DFT results

We ran DFT-LDA on Mn1 Te4 Zn3 in P4̄2m (-0.8% equibiaxial strain in (110)) and found that its magnetic moment is 0.00 μB per atom.
When Au1 Co1 K2 O4 in Pm is calculated with r²SCAN, the magnetic moment is 0.00 μB per atom.